Computed values

Task: estimate the r2SCAN+rVV10 result for the reaction B-N + H2O → B-OH + H-N of one molecule with one B-N bond in a-SiBCN containing 8 at.% H (Si$_{28}$B$_{24}$N$_{54}$C$_{8}$H$_{10}$ cell) (at one 1.46 Å bond picked for a low transition state, with the attacked B bonded to 2 N and 1 C, and the leaving N to 1 B and 2 Si at angles of 109° and 114° to the bond, in the product) (remark: the glass is a bond-switching model; the attacked bond doesn't fully break).
Answer: atoms-in-molecules (AIM) charge on the B undergoing attack 2.19 e, AIM charge on the departing nitrogen atom -2.02 e, Bader charge on the O atom of the molecule -1.44 e and atoms-in-molecules (AIM) net charge of the transferred hydrogen 0.47 e

Task: estimate the r2SCAN+rVV10 result for the reaction B-N + H2 → B-H + H-N of one molecule with one B-N bond in sp²-bonded amorphous phase of BN (before exposure to the molecule, at a single typical 1.44 Å bond, target B 3-fold coordinated by N, leaving N 3-fold by B at 110° and 119° to the bond) (remark: the glass is a bond-switching model).
Answer: atoms-in-molecules (AIM) charge on the B undergoing attack 2.26 e and AIM charge on the departing nitrogen atom -2.26 e

Task: estimate the r2SCAN+rVV10 result for the reaction B-O + H2O → B-OH + H-O of one molecule with one B-O bond in amorphous Si$_{30}$B$_{8}$O$_{72}$ (borosilicate glass, 4 B : 15 Si) (at one 1.36 Å bond picked for a low transition state, with the attacked B bonded to 3 O, and the leaving O to 1 B and 1 Si at an angle of 141° to the bond, at the transition state) (remark: the glass is a bond-switching model).
Answer: atoms-in-molecules (AIM) charge on the B undergoing attack 2.44 e, AIM charge on the departing oxygen atom -1.54 e, Bader charge on the O atom of the molecule -1.36 e and atoms-in-molecules (AIM) net charge of the transferred hydrogen 0.65 e

Q: What does r2SCAN+rVV10 give for the reaction B-O + NH3 → B-NH2 + H-O of one molecule with one B-O bond in borophosphosilicate glass with three B and two P to 14 Si (modelled as Si28B6P4O75) (at one 1.35 Å bond picked as typical, with the attacked B bonded to 3 O, and the leaving O to 1 B and 1 Si at an angle of 149° to the bond, with the molecule beside it, before it reacts) (remark: the glass is a bond-switching model; other bonds change too)?
A: The atoms-in-molecules (AIM) charge on the B undergoing attack is 2.43 e, the AIM charge on the departing oxygen atom is -1.63 e, the Bader charge on the N atom of the molecule is -1.33 e and the atoms-in-molecules (AIM) net charge of the transferred hydrogen is 0.47 e.